First-principles data

cubic Fe₄Co₈SiGe₃ in No. 221
functional: MS2
calculated energy gap: 0.00 eV

rhombohedral SnSi₃CGe₃ in No. 160, (112̄0) surface, slab thickness = 7.6 Å
functional: HISS
calculated energy gap: 0.44 eV